Calculated properties

| formula | case | theory | remark | length of the new Ge-Ge bond in the product [Å] | newly formed H-Si bond length in the product [angstrom] |
|---|---|---|---|---|---|
| Si₀.₅Ge₀.₅(100)-(2×1) slab with one H adsorbed on each atom of the surface dimers | reaction GeH4 → GeH3* + H* (opening one of the surface's Si-Ge bonds), supercell area of 1.22 nm² | r2SCAN+rVV10 | one random arrangement of the alloy | 2.42 | 1.49 |